Simulation summary

Calculations on interstitial O near the interface of orthorhombic Hf0.5Zr0.5O2(100) on amorphous SiO2 (0.2 Å into the orthorhombic Hf0.5Zr0.5O2 from interface 1, bonded to 1 Hf + 2 Zr at charge +1, bonded to 1 Hf + 2 Zr at charge -2) with DFT-HSE06 (remark: one site in one model; shallow levels aren't counted; the defect moves or rebonds away from this site) yield a favored charge state at EF = EV of orthorhombic Hf0.5Zr0.5O2 of 1 e and a stable charge q for EF at the CBM of orthorhombic Hf0.5Zr0.5O2 of -2 e.